According to DFT-PBE, TiSiC$_{2}$ (P6$_{3}$mc, No. 186) (-1.6% (11$\bar{2}$0) biaxial strain) has a cell volume per atom of 11.6 Å³ per atom.
At the rev-vdW-DF2 level, Sn4SSe3 (Pm) (remark: doubtful) shows an a-axis lattice constant of 4.462 Å.
According to DFT-PBEsol, tetragonal rutile SnO$_{2}$ has a calculated E$_{g}$^dir of 0.918 eV. Experiment gives SnO2 (P42/mnm) a band gap of 3.6 eV (tetragonal).
According to DFT-PBE, alpha-MnS (remark: not the ground state) has an a-axis lattice constant of 5.102 Å, a density ρ of 4.351 g/cm3, a ⟨d$_{NN}$⟩ of 2.551 Å, a shortest Mn nearest-neighbour distance of 2.551 Å and a first-shell Mn bond distance (max.) of 2.551 Å. When it is measured, a = 5.226 Å (α, quenched from 1150 C) and the density is 4 g/cm³.